rutile-type WO₂
functional: PBEsol
density ρ: 10.86 g/cc
nearest-neighbor distance averaged over all atoms: 1.969 angstrom
a-axis lattice constant: 4.967 angstrom
c-axis lattice parameter: 2.676 angstrom
⟨dNN⟩ (W site, 6-fold coordination): 2.018 angstrom
observed: WO2 (δ, P21/c): density = 10.82 g/cm³ (theoretical (X-ray) density)

HfSnS2Se2 [P3m1]
functional: rev-vdW-DF2
density ρ: 5.960 g/cc
nearest-neighbor distance averaged over all atoms: 2.634 angstrom
a-axis lattice constant: 3.711 angstrom
c-axis lattice parameter: 12.13 angstrom
⟨dNN⟩ (Hf site, 6-fold coordination): 2.668 angstrom

ordered MgTe₀.₅S₀.₅ [P4/mmm]
functional: PBE
density ρ: 3.841 g/cc
nearest-neighbor distance averaged over all atoms: 2.808 angstrom
a-axis lattice constant: 4.004 angstrom
c-axis lattice parameter: 5.617 angstrom
⟨dNN⟩ (Mg site, 6-fold coordination): 2.824 angstrom

zinc-blende ZnO
functional: PBE
density ρ: 5.450 g/cc
nearest-neighbor distance averaged over all atoms: 2.004 angstrom
a-axis lattice constant: 4.629 angstrom
⟨dNN⟩ (O site, 4-fold coordination): 2.004 angstrom
observed: a = 4.47 Å (zinc-blende); ZnO (zincite, P63mc): density = 5.6 g/cm³ (synthetic)

PbGe₇ [Pmm2]
functional: PBEsol
density ρ: 5.978 g/cc
nearest-neighbor distance averaged over all atoms: 2.494 angstrom
a-axis lattice constant: 4.096 angstrom
cell parameter along the b axis: 8.271 angstrom
c-axis lattice parameter: 5.868 angstrom
⟨dNN⟩ (Pb site, 4-fold coordination): 2.683 angstrom

SnSe [P6₃mc]
functional: rev-vdW-DF2
density ρ: 4.799 g/cc
nearest-neighbor distance averaged over all atoms: 2.873 angstrom
a-axis lattice constant: 5.067 angstrom
c-axis lattice parameter: 6.154 angstrom
shortest Sn nearest-neighbor distance: 2.873 angstrom
observed: SnSe (orthorhombic distorted rock salt, Pnma): density = 6.18 g/cm³ (300 K)

InB₆Sb₇ [Fmm2]
functional: PBE+D3(BJ)
density ρ: 5.422 g/cc
nearest-neighbor distance averaged over all atoms: 2.185 angstrom
a-axis lattice constant: 7.015 angstrom
cell parameter along the b axis: 27.39 angstrom
c-axis lattice parameter: 6.580 angstrom
average distance from the Sb site to its first coordination shell: 2.166 angstrom

WC-type TaAs
functional: PBEsol
density ρ: 12.45 g/cc
nearest-neighbor distance averaged over all atoms: 2.606 angstrom
a-axis lattice constant: 3.374 angstrom
c-axis lattice parameter: 3.461 angstrom
⟨dNN⟩ (As site, 6-fold coordination): 2.606 angstrom

LaPbGe [P-6m2]
functional: PBE
density ρ: 7.966 g/cc
nearest-neighbor distance averaged over all atoms: 3.051 angstrom
a-axis lattice constant: 4.875 angstrom
c-axis lattice parameter: 4.241 angstrom
⟨dNN⟩ (Pb site, 3-fold coordination): 2.814 angstrom

TaTi₂VO₈ [Pmmm]
functional: r2SCAN
density ρ: 5.856 g/cc
nearest-neighbor distance averaged over all atoms: 1.967 angstrom
a-axis lattice constant: 2.992 angstrom
cell parameter along the b axis: 6.557 angstrom
c-axis lattice parameter: 6.584 angstrom
⟨dNN⟩ (V site, 6-fold coordination): 2.012 angstrom

V2AgO4 [I41/amd], spins alternating (110) planes
functional: PBE
density ρ: 5.541 g/cc
nearest-neighbor distance averaged over all atoms: 2.011 angstrom

Ti [Im-3m]
functional: PBE
density ρ: 4.625 g/cc
nearest-neighbor distance averaged over all atoms: 2.816 angstrom
a-axis lattice constant: 3.251 angstrom
⟨dNN⟩ (Ti site, 8-fold coordination): 2.816 angstrom
observed: density = 4.35 g/cm³ (β (bcc)), a = 3.32 Å (β, bcc, above 880 C)

Cd2ZnS2Se [P3m1]
functional: PBE
density ρ: 4.787 g/cc
nearest-neighbor distance averaged over all atoms: 2.480 angstrom
a-axis lattice constant: 4.121 angstrom
c-axis lattice parameter: 10.22 angstrom
⟨dNN⟩ (Zn site, 4-fold coordination): 2.440 angstrom

Mg₃SeTe₂ [Immm]
functional: PBEsol
density ρ: 4.714 g/cc
nearest-neighbor distance averaged over all atoms: 2.817 angstrom
a-axis lattice constant: 4.062 angstrom
cell parameter along the b axis: 5.766 angstrom
c-axis lattice parameter: 12.24 angstrom
⟨dNN⟩ (Mg site, 6-fold coordination): 2.884 angstrom

ScNaH₂F₂ [R3m]
functional: rev-vdW-DF2
density ρ: 2.533 g/cc
nearest-neighbor distance averaged over all atoms: 2.105 angstrom
a-axis lattice constant: 3.633 angstrom
c-axis lattice parameter: 18.58 angstrom
⟨dNN⟩ (Na site, 3-fold coordination): 2.357 angstrom

LiBiTe2 [R3m]
functional: PBEsol
density ρ: 5.393 g/cc
nearest-neighbor distance averaged over all atoms: 2.820 angstrom
a-axis lattice constant: 5.088 angstrom
c-axis lattice parameter: 19.42 angstrom
⟨dNN⟩ (Bi site, 4-fold coordination): 2.962 angstrom

ordered AgGa₀.₅Al₀.₅S₂ [Fmm2]
functional: PBEsol
density ρ: 4.400 g/cc
nearest-neighbor distance averaged over all atoms: 2.335 angstrom

ordered ZrS₁.₅Te₀.₅ [P3m1]
functional: r²SCAN+rVV10
density ρ: 4.552 g/cc
nearest-neighbor distance averaged over all atoms: 2.639 angstrom
a-axis lattice constant: 3.647 angstrom
c-axis lattice parameter: 12.87 angstrom
⟨dNN⟩ (Zr site, 6-fold coordination): 2.672 angstrom

YTaO₄ [I-4m2]
functional: PBEsol
density ρ: 6.333 g/cc
nearest-neighbor distance averaged over all atoms: 2.011 angstrom
a-axis lattice constant: 3.987 angstrom
c-axis lattice parameter: 11.01 angstrom
⟨dNN⟩ (Y site, 6-fold coordination): 2.253 angstrom
observed: YTaO4 (phase not stated): density = 7.5 g/cm³ (Nb-activated phosphor)

gamma′-Fe4C [Pm-3m], +2% biaxial strain in the (001) plane
functional: PBE
density ρ: 7.190 g/cc
nearest-neighbor distance averaged over all atoms: 2.039 angstrom
shortest bond length from Fe to its first coordination sphere: 1.848 angstrom
distance from Fe to its farthest first-shell neighbor: 2.712 angstrom
ε⊥ (normal to the (001) plane): -1.706 %

ErTlSe₂ [R-3m]
functional: PBEsol
density ρ: 8.045 g/cc
nearest-neighbor distance averaged over all atoms: 2.934 angstrom
a-axis lattice constant: 4.117 angstrom
c-axis lattice parameter: 22.34 angstrom
⟨dNN⟩ (Se site, 6-fold coordination): 3.029 angstrom
observed: a = 4.17, c = 23.2 Å (α-NaFeO2 type); ErTlSe2 (monoclinic): density = 7.56 g/cm³ (X-ray)

W₃HfS₈ [P-6m2]
functional: PBE+D3(BJ)
density ρ: 7.470 g/cc
nearest-neighbor distance averaged over all atoms: 2.441 angstrom
a-axis lattice constant: 3.236 angstrom
c-axis lattice parameter: 24.18 angstrom
⟨dNN⟩ (Hf site, 6-fold coordination): 2.491 angstrom

ordered Ge₀.₄Si₀.₆ [C2/m]
functional: r2SCAN
density ρ: 3.617 g/cc
nearest-neighbor distance averaged over all atoms: 2.371 angstrom
a-axis lattice constant: 20.29 angstrom
cell parameter along the b axis: 3.909 angstrom
c-axis lattice parameter: 5.522 angstrom
β (conventional cell): 105.8 degrees

Pb4Ge3Sn [P3m1]
functional: PBEsol
density ρ: 7.380 g/cc
nearest-neighbor distance averaged over all atoms: 2.712 angstrom
a-axis lattice constant: 4.476 angstrom
c-axis lattice parameter: 15.12 angstrom
⟨dNN⟩ (Pb site, 4-fold coordination): 2.870 angstrom

SnSi2 [P3m1]
functional: PBEsol
density ρ: 3.951 g/cc
nearest-neighbor distance averaged over all atoms: 2.440 angstrom
a-axis lattice constant: 4.104 angstrom
c-axis lattice parameter: 20.15 angstrom
⟨dNN⟩ (Sn site, 4-fold coordination): 2.586 angstrom

ScInGa2O6 [R3], R3 order with 38% unlike pairs
functional: PBEsol
density ρ: 6.021 g/cc
nearest-neighbor distance averaged over all atoms: 1.975 angstrom
a-axis lattice constant: 5.203 angstrom
c-axis lattice parameter: 27.89 angstrom

WS2 [P-3m1]
functional: PBE+D3(BJ)
density ρ: 7.968 g/cc
nearest-neighbor distance averaged over all atoms: 2.420 angstrom
a-axis lattice constant: 3.181 angstrom
c-axis lattice parameter: 5.895 angstrom
shortest W nearest-neighbor distance: 2.420 angstrom
observed: WS2 (hexagonal, P63/mmc): density = 7.5 g/cm³ (298 K)

BeAl₂P₂S [P-6m2]
functional: r2SCAN
density ρ: 2.337 g/cc
nearest-neighbor distance averaged over all atoms: 2.239 angstrom
a-axis lattice constant: 3.720 angstrom
c-axis lattice parameter: 9.307 angstrom
⟨dNN⟩ (Al site, 6-fold coordination): 2.541 angstrom

HfVPtSe₆ [P3m1]
functional: PBE+D3(BJ)
density ρ: 7.750 g/cc
nearest-neighbor distance averaged over all atoms: 2.562 angstrom
a-axis lattice constant: 3.642 angstrom
c-axis lattice parameter: 16.75 angstrom
⟨dNN⟩ (V site, 6-fold coordination): 2.538 angstrom

AlInSiGeO₇ [P1]
functional: PBE
density ρ: 4.655 g/cc
nearest-neighbor distance averaged over all atoms: 1.746 angstrom
a-axis lattice constant: 4.744 angstrom
cell parameter along the b axis: 5.273 angstrom
c-axis lattice parameter: 5.330 angstrom
⟨dNN⟩ (Al site, 6-fold coordination): 1.946 angstrom

SrV₂C₂ [P4mm], magnetic moments reversed on every other (100) plane
functional: PBE
density ρ: 4.186 g/cc
nearest-neighbor distance averaged over all atoms: 2.119 angstrom

Y₂GaP₃ [P-6m2]
functional: LDA
density ρ: 4.673 g/cc
nearest-neighbor distance averaged over all atoms: 2.697 angstrom
a-axis lattice constant: 3.798 angstrom
c-axis lattice parameter: 9.684 angstrom
⟨dNN⟩ (Y site, 8-fold coordination): 2.901 angstrom